SrMgF4 in Cmc21, (010) surface, ending in F over SrF; r²SCAN; filled surface-state level above E_v 0.37 eV; tensile surface stress τ averaged over in-plane directions 0.3 N/m
AgAlO2 in Pna21, (010) surface, ending in O over AgAl; r²SCAN; filled surface-state level above E_v 0.10 eV; tensile surface stress τ averaged over in-plane directions -0.8 N/m
orthorhombic barium orthosilicate(100) slab, terminated by Ba over 3 O, Si and BaO; r²SCAN; filled surface-state level above E_v 0.68 eV; unoccupied surface-state depth (E_c − E_ss) 1.24 eV; tensile surface stress τ averaged over in-plane directions 0.4 N/m
KVO2(SO4)·3H2O(100) slab in P21, terminated by O over H, 2 O and S; r²SCAN; filled surface-state level above E_v 0.60 eV; tensile surface stress τ averaged over in-plane directions 0.4 N/m
GaLa3OS5(101) slab in Pnma, terminated by LaGaS2 over S; r²SCAN; filled surface-state level above E_v 0.35 eV; unoccupied surface-state depth (E_c − E_ss) 1.04 eV; tensile surface stress τ averaged over in-plane directions -0.1 N/m
Ga10Ba3GeO20(010) slab in C2/m, terminated by 2 O over 2 Ga; r²SCAN; filled surface-state level above E_v 0.58 eV; unoccupied surface-state depth (E_c − E_ss) 0.13 eV; tensile surface stress τ averaged over in-plane directions -0.9 N/m
BaNO3Cl(100) slab in Pnma, terminated by O over a half-occupied layer of N, 2 O, Cl and Ba; r²SCAN; filled surface-state level above E_v 0.73 eV; tensile surface stress τ averaged over in-plane directions 0.4 N/m
SbO5P(11-1) slab in C2/c, terminated by a half-occupied layer of Sb over O; r²SCAN; filled surface-state level above E_v 1.48 eV; tensile surface stress τ averaged over in-plane directions -0.2 N/m
Bi2SrO6(10-12) slab in P63/mcm, terminated by O over O and Bi; r²SCAN; filled surface-state level above E_v 0.35 eV; tensile surface stress τ averaged over in-plane directions 0.6 N/m
O3-sodium chromite(10-14) slab in R-3m, terminated by O over NaCr; r²SCAN+U; filled surface-state level above E_v 0.23 eV; unoccupied surface-state depth (E_c − E_ss) 0.69 eV; tensile surface stress τ averaged over in-plane directions 1.6 N/m
RbVO2(SeO4)·3H2O(001) slab in P21, terminated by O over H; r²SCAN; filled surface-state level above E_v 0.20 eV; tensile surface stress τ averaged over in-plane directions 0.4 N/m
calcite-type gallium borate(01-12) slab, terminated by a half-occupied layer of BO over O; r²SCAN; filled surface-state level above E_v 0.89 eV; unoccupied surface-state depth (E_c − E_ss) 0.37 eV; tensile surface stress τ averaged over in-plane directions 1.7 N/m
monoclinic barium magnesium disilicate(001) slab, terminated by Ba over O; r²SCAN; filled surface-state level above E_v 1.12 eV; unoccupied surface-state depth (E_c − E_ss) 0.35 eV; tensile surface stress τ averaged over in-plane directions 2.7 N/m
monoclinic potassium yttrium tungstate(22-1) slab, terminated by O over KWO; r²SCAN; filled surface-state level above E_v 0.23 eV; tensile surface stress τ averaged over in-plane directions 0.6 N/m
pseudowollastonite-type strontium germanate(11-1) slab, terminated by O over GeO, O and 2 Sr; r²SCAN; filled surface-state level above E_v 0.74 eV; tensile surface stress τ averaged over in-plane directions -0.1 N/m
half-Heusler HfIrSb in F-43m, (110) surface, ending in HfIrSb over HfIrSb; r²SCAN; filled surface-state level above E_v 0.24 eV; unoccupied surface-state depth (E_c − E_ss) 0.91 eV; tensile surface stress τ averaged over in-plane directions 1.8 N/m